Calculated properties

Crystal  Space group  Case  Theory  Result
Ag2PdGeO4  I-4m2  -  AM05  DOS within ~0.2 eV of E<sub>F</sub> 0.353 states/eV per atom
monoclinic Fe<sub>3</sub>NiB<sub>4</sub>  Cm  +1% [100] uniaxial strain  DFT-PBE  DOS within ~0.2 eV of E<sub>F</sub> 0.631 states/eV per atom; electron spin polarization in an energy window around E<sub>F</sub> -21.13 %; largest on-site spin moment 1.115 Bohr magnetons; E<sub>strain</sub> 0.656 meV atom⁻¹; applied uniaxial stress (σ > 0 for tension) 2.577 GPa